Simulation summary

Q: What does DFT (r2SCAN) give for Y3CrAl3Sn2 (P-62m, hexagonal)?
A: The states at the Fermi level is 0.24 per eV per atom.

Task: estimate the DFT (r2SCAN) result for La2Mg4PdCu (Amm2, orthorhombic).
Answer: mean Bader basin volume (La) 27.5 Å³, mean Bader basin volume (Mg) 13.4 Å³, mean Bader basin volume (Pd) 42.4 Å³ and mean Bader basin volume (Cu) 38.0 Å³

Task: estimate the r2SCAN+rVV10 result for BaPtCuBi2 (P21/m).
Answer: elastic constant (C11) 106 GPa, elastic constant (C12) 54.8 GPa, elastic constant (C13) 55.4 GPa, elastic constant (C22) 88.4 GPa, elastic constant (C23) 56.1 GPa and elastic constant (C33) 105 GPa

Task: estimate the DFT (r2SCAN) result for Nb2VGe2 (P4/mbm, tetragonal).
Answer: reflectance (450 nm) 49 %, reflectance (550 nm) 50 %, reflectance (633 nm) 55 % and reflectance (650 nm) 55 %